First-principles data

GFN1-xTB (tight binding) gives Ge7 Si1 [P-43m, cubic] a volume of 24.0 Å³ per atom. DFT (PBE) gives a zinc substitutional on aluminum (Zn_Al) (next to 8 Al and 4 Ta) in Al5 Ta3 [P4/mmm, tetragonal] (1 in 20) a density of states within about 0.4 eV of the Fermi level of 0.398 states/eV per atom. DFT (PBEsol) predicts that a tin substitutional on arsenic (Sn_As) (site 1 of 3) in As3 Ga5 Sb2 [Cm, monoclinic] (1 in 9) has a lattice constant a of 7.233 Å, a lattice constant b of 4.179 Å, a lattice constant c of 17.12 Å, a mean distance from the doped site to its 4 nearest neighbours of 2.598 Å and a change in volume per atom of 1.252 %. PET-OMAD-S (machine-learned potential) predicts that a gallium substitutional on cadmium (Ga_Cd) (next to 3 Se and 1 Te) in Cd4 S1 Se1 Te2 [R3m, rhombohedral] (1 in 16) has a substitution energy of 0.56 eV. DFT (PBEsol) gives the (0001) surface of α-Zr [P63/mmc] (10.2 Å film) a mean distance to the nearest neighbour of 3.028 Å, a distance between the film's outermost nuclei of 7.462 Å and a shortest distance between two atoms of 3.028 Å. PBE+rVV10L predicts that Br1 Cl2 P1 Sc2 [P4/mmm, tetragonal] (remark: doubtful: it includes the strain energy of another functional's geometry) has a formation energy of -1.56 eV per atom. PBE0 gives YPtBi [F-43m] (remark: doubtful: the k-mesh, or the interpolation on it, may be too coarse) a theoretical widest gap near the Fermi level of 0.612 eV and a theoretical gap between filled and empty levels of 0.612 eV. optB88-vdW predicts that an isolated sheet of rhombohedral Bi2Se3 (3 layers) has an electron affinity of 5.35 eV. SevenNet-l3i5 (machine-learned potential) gives the (110) surface plane of Al1 Co1 Cu1 Ti1 [Pmm2, orthorhombic] (4.4 Å film) a surface energy of 1.49 J/m². DFT (PBE) predicts that antiperovskite Ti3AlN has a volume of 14.1 Å³ per atom. DFT (PBE) predicts that the (11-20) surface plane of Mo1 N1 [P63/mmc, hexagonal] (7.1 Å film) has a density of states within about 0.2 eV of the Fermi level of 0.617 states/eV per atom. HSE06@PBE predicts that an isolated sheet of 2H-WTe2 (4 layers) has an electron affinity of 3.46 eV. DFT (PBE) predicts that Ba3 O9 Ti2 Zr1 [P-3m1, trigonal] (remark: doubtful: it includes the strain energy of another functional's geometry) has a formation energy of -3.12 eV per atom. LAK gives a neutral O vacancy in AgReO4 [I41/a] (24-atom cell, from the pure elements) (remark: doubtful: it includes the strain energy of another functional's geometry) a formation energy of 4.11 eV. r2SCAN meta-GGA gives a neutral oxygen vacancy (V_O) (next to 1 Hf and 3 Mg) in Hf1 Mg4 O8 Ti1 [C2/m, monoclinic] (28-atom cell) a theoretical widest gap near the Fermi level of 2.476 eV and a theoretical gap between filled and empty levels of 0.300 eV. PET-OMAD-S (machine-learned potential) predicts that C2 Mo1 Ta1 [Imm2, orthorhombic] has a shear modulus (Hill average) of 177.6 GPa, a Young's modulus (Hill average) of 445.6 GPa, a Poisson's ratio (Hill average) of 0.254, a longitudinal speed of sound in a polycrystal of 6.802 km/s, a transverse speed of sound in a polycrystal of 3.904 km/s and an elastic Debye temperature of 585.5 K.